(100) Sn2RhLa surface (space group Cmcm, orthorhombic), film 11.3 angstroms in thickness by DFT (r2SCAN) -> mean distance to the closest neighbouring atom 2.765 Å, geometric slab thickness excluding atomic radii 9.684 Å, minimum nearest-neighbour distance 2.545 Å
Ga2MgTe4 (space group I-42m, tetragonal) by hybrid DFT (HSE06) -> computed minimum direct energy gap 1.360 eV
SnS2 (stannic sulfide) (space group I-42d, tetragonal), Bi incorporated on the Sn sublattice (Bi_Sn), 1/10 substitution by PBEsol+D3 (remark: doubtful: it includes the strain energy of another functional's geometry) -> substitution energy 1.68 eV
ZrGe2N4 (space group R3m, rhombohedral), Al incorporated on the Ge sublattice (Al_Ge) (3-fold site), 1/8 substitution by hybrid DFT (HSE06) (remark: doubtful: the moment doesn't fit the electron count, so bands are partly filled on this k-mesh) -> computed largest energy gap near the Fermi level 2.460 eV, computed energy gap between occupied and unoccupied states 0.000 eV, net spin magnetic moment per cell 0.750 μB, maximum spin magnetic moment on a single atom 0.058 μB
Co3Si (space group P63/mmc, hexagonal) by mBEEF -> DOS within ~0.4 eV of E_F 0.872 states/eV per atom
CuBaSi (space group P4/nmm, tetragonal) by DFT-PBEsol -> V/N 26.9 Å³/atom
GeSe2 (germanium(IV) selenide) (space group I-42d, tetragonal), I incorporated on the Se sublattice (I_Se), 1/32 substitution by DFT-PBEsol (remark: doubtful) -> net spin magnetic moment per cell 0.495 μB, maximum spin magnetic moment on a single atom 0.047 μB
α-cristobalite germanium(IV) oxide (space group P41212, tetragonal), Rh incorporated on the Ge sublattice (Rh_Ge), 1/8 substitution by r²SCAN+rVV10 -> computed largest energy gap near the Fermi level 0.981 eV, computed energy gap between occupied and unoccupied states 0.851 eV; vs experiment: undoped GeO2 (rutile, P42/mnm): band gap = 4.68 eV
NbNi2 (space group Cmcm), (110) surface, 7.7 Å film by DFT-PBEsol -> mean distance to the closest neighbouring atom 2.397 Å, geometric slab thickness excluding atomic radii 6.468 Å, minimum nearest-neighbour distance 2.323 Å
(101) Al4ZnIr5 surface (space group P4/mmm, tetragonal), film 11.7 angstroms in thickness by DFT-PBEsol -> DOS within ~0.2 eV of E_F 0.336 states/eV per atom
Ru2LaSrGe2 (space group P4mm, tetragonal), Hf incorporated on the La sublattice (Hf_La), 1/4 substitution by DFT-PBEsol -> DOS within ~0.4 eV of E_F 0.663 states/eV per atom
(001) CoRh surface (space group C2/m, monoclinic), film 4.3 angstroms in thickness by DFT (r2SCAN) -> magnetic moment 1.66 μB/atom
ordered Hf0.25Zr0.75S2 (space group Cm, monoclinic) by rev-vdW-DF2 -> reciprocal of the direction-averaged inverse hole effective mass 0.765 m₀, energy of mixing ΔE_mix (reference states: ZrS2 and HfS2, both in space group P63mc) 0.571 meV atom⁻¹
ilmenite-type ZnSiO3 (space group R-3), As substituting for Si, 1 in 8 by DFT (r2SCAN) -> substitution energy 6.62 eV
AgAu4Nb (space group P4/mmm, tetragonal), neutral Ag vacancy (V_Ag), 24-atom supercell, elemental reference states by hybrid DFT (HSE06) (remark: doubtful: it includes the strain energy of another functional's geometry) -> ΔE_f 0.78 eV
Sn2TaZrSe8 (space group P2/m, monoclinic), two-dimensional structure, 1 layer thick by HSE06+D3(BJ) -> computed E_gap 0.00 eV
RhV6Si (space group Pm-3, cubic), Sn incorporated on the Si sublattice (Sn_Si), 1/4 substitution by hybrid DFT (HSE06) -> substitution energy 1.80 eV
C14 Be2W (space group P63/mmc), Zr substituting for W, 1 in 12 by DFT (LDA) -> DOS within ~0.4 eV of E_F 0.304 states/eV per atom
tetragonal strontium titanium trioxide, Bi incorporated on the Sr sublattice (Bi_Sr), 1/8 substitution by WC (remark: doubtful) -> net spin magnetic moment per cell 0.009 μB, maximum spin magnetic moment on a single atom 0.001 μB
Al4Ga4Fe4Sc (space group I4/mmm, tetragonal), Tl incorporated on the Al sublattice (Tl_Al), 6.25% Tl-doped by DFT-PBEsol -> lattice parameter a 8.509 Å, c 5.015 Å, ⟨d_NN⟩ (dopant site, 12-fold coordination) 2.796 Å, volumetric strain based on volume per atom 1.368 %
Ga4Pt6La (space group P-6m2, hexagonal), neutral Pt vacancy (V_Pt) (11-fold site), 33-atom supercell, elemental reference states by PET-OMat-S (machine-learned potential) -> ΔE_f 1.27 eV
AgSr2O2Br (space group R-3m, rhombohedral), Cd incorporated on the Ag sublattice (Cd_Ag), 1/4 substitution by CAM-B3LYP -> computed largest energy gap near the Fermi level 3.179 eV, computed energy gap between occupied and unoccupied states 2.976 eV, net spin magnetic moment per cell 1 μB, maximum spin magnetic moment on a single atom 0.164 μB
(010) SnZn2SiN4 surface (space group Pmn21, orthorhombic), film 11.2 angstroms in thickness by MACE-MPA-0 (machine-learned potential) -> E_surf 1.00 J/m2
Zr5NbC6 (space group C2/m), (010) surface, 14.7 Å film by hybrid DFT (HSE06) -> DOS within ~0.2 eV of E_F 0.191 states/eV per atom